Calculated properties

Crystal & Symmetry & Functional & Remark & Formation energy per atom [eV atom⁻¹] & experimental value \\
\hline
MgO & Fm-3m & PBEsol+D3(BJ) & doubtful: it includes the strain energy of another functional's geometry & -2.92 & formation enthalpy = -601.6 kJ/mol \\
rhombohedral ordered K0.5Rb1.5SeBr3Cl3 & R3m & r2SCAN+rVV10 & doubtful: it includes the strain energy of another functional's geometry & -1.31 & - \\
trigonal ordered K1.5Na0.5TeO3 & P-3 & r2SCAN+D3(BJ) & - & -1.70 & - \\
rhombohedral MoS2 & - & PBE & doubtful: it includes the strain energy of another functional's geometry & -0.88 & MoS2 (hexagonal, P63/mmc): formation enthalpy = -275.7 kJ/mol (298 K) \\
monoclinic InGaScAlO6 & Cm & revPBE & - & -2.33 & - \\
normal spinel Mg2SnO4 & - & r²SCAN & doubtful: it includes the strain energy of another functional's geometry & -2.47 & - \\
orthorhombic CoWP & Pnma & revPBE & doubtful: it includes the strain energy of another functional's geometry & -0.37 & - \\
monoclinic Hf2ZrC3 & P2/m & PBEsol & - & -1.00 & - \\
orthorhombic PtPdGeSi & Pmc21 & PW91 & doubtful: it includes the strain energy of another functional's geometry & -0.46 & - \\
trigonal TiSnSe4 & P-3m1 & PBE+D3(BJ) & - & -0.71 & - \\
In2GaAlSb2As2 & Pmm2 & PBEsol & - & -0.15 & - \\
orthorhombic ordered TlGaSe0.5S1.5 & Pma2 & PET-OMAD-S (machine-learned potential) & - & -0.59 & - \\
rhombohedral ordered In0.25Al0.75As0.25Sb0.75 & R3m & LDA & - & -0.20 & - \\
orthorhombic BiSeCl & Pnma & PBE+D3(BJ) & - & -0.72 & - \\
monoclinic ordered W0.5Mo0.5Ge0.5Si1.5 & Pm & PBEsol & - & -0.42 & - \\
tetragonal ordered Hf0.5Ti0.5Si0.5Ge0.5O4 & I-4m2 & PBE & - & -2.68 & - \\